Compound  Space group  Functional  Remark  Result
(210) K2AgSbO4 surface  P4/mmm, tetragonal  r2SCAN  -  surface energy σ 0.76 J/m^2
Sr2MoO5  P1, triclinic  HSE06  -  calculated direct gap Eg^dir 3.62 eV; density 4.39 g/cm^3; energy above the convex hull of competing phases 45 meV atom⁻¹
(110) BaLaAlHfO6 surface  F-43m, cubic  r2SCAN  -  surface energy σ 1.43 J/m^2
ThRu3  Pmma, orthorhombic  r2SCAN  -  G-modulus 68 GPa; Young's modulus of elasticity 177 GPa
NaLiHfN2  P3m1  r2SCAN  -  V/N 12.1 Å3/atom
(100) orthorhombic ZnGeN2 surface  Pna21, orthorhombic  r2SCAN  -  surface energy σ 1.83 J/m^2
(01-12) LaAgO2 surface  R-3m, rhombohedral  r2SCAN  -  r2SCAN molecular adsorption energy of H2 -0.08 eV
(100) Sm3Ru2In surface  Cmcm, orthorhombic  r2SCAN+rVV10  -  surface energy σ 1.28 J/m^2
Li4MgGa2SnO8  P43  r2SCAN  -  density 4.90 g/cm^3; energy above the convex hull of competing phases 40 meV atom⁻¹; cohesive energy 4.69 eV/atom
SnTa3S6  P6322, hexagonal  r2SCAN+rVV10  -  density 6.81 g/cm^3; cohesive energy 5.84 eV/atom; D(EF) 0.259 per eV per atom
ZnNiTcO4  C2221  r2SCAN+U  the magnetic order is undecided  site magnetic moment (max.) 1.67 Bohr magnetons; Js 0.00 T; energy by which FM order is favored over the best competing order -37 meV per magnetic atom
Sc4TeSe2  Cmcm  r2SCAN+rVV10  -  net magnetization 0.00 μ_B/atom